Computed values

crystal & space group & system & theory & result \\
\hline
Bi2O2Te & I4/mmm & -0.5% uniaxial strain along [110] & DFT-PBEsol & density of states within about 0.2 eV of the Fermi energy 0.059 states/eV per atom; energy relative to the unstrained structure 0.252 meV atom⁻¹; uniaxial stress (+ tensile, − compressive) -0.699 GPa \\
Rb$_2$GeClBr$_5$ & I4mm & - & DFT-PBEsol & electron effective mass m* 0.32 m0 \\